Calculated properties

crystal, case, theory, remark, Fermi contact coupling A_iso of ¹⁷O [MHz], smallest-magnitude ¹⁷O A-tensor principal component [MHz], principal ¹⁷O hyperfine coupling constant of intermediate magnitude [MHz], principal ¹⁷O hyperfine coupling constant of largest magnitude [MHz]
amorphous InGaZnO4 with a low mass density of 5.24 g cm⁻³, "O atom (neighbours Ga at 1.88 Å (which has 4 O), Zn at 1.98 Å (4 O), In at 2.24 Å (7 O); 2.75 Å from the defect) at an O vacancy (charge +1; the missing O was bonded to 1 In, 2 Ga and 1 Zn; nearest metals Ga at 1.8 Å, Ga at 1.9 Å, In at 2.7 Å, Zn at 2.9 Å and Zn at 3.7 Å)", LAK on r²SCAN geometries, not checked against measurements; a learned potential made the glass; this form is never the stable one in HSE06, -31.8, -19.8, -20.1, -55.6
amorphous indium-gallium oxide (1:5 In:Ga), "O atom (neighbours Ga at 1.88 Å (which has 4 O), Ga at 1.92 Å (3 O), Ga at 1.96 Å (5 O); 2.39 Å from the defect) at an O vacancy (charge +1; the missing O was bonded to 1 In and 2 Ga; nearest metals Ga at 1.5 Å, Ga at 2.5 Å, In at 2.6 Å, In at 3.4 Å and Ga at 3.6 Å)", r2SCAN, not checked against measurements; a learned potential made the glass; this form is never the stable one in HSE06, -82.0, -71.0, -72.0, -103